## perovskite BaZrO3 with 2 Ca for Ba in 8 formula units, one quasi-random cell, stress-free
HSE06 on r2SCAN+rVV10 geometries results
remark: not checked against measurements; the perovskite cell's tilts and polarity may come from its cation order
E_form from 0.75 perovskite-type BaZrO₃ and 0.25 perovskite-type CaZrO₃: 154.9 meV per formula unit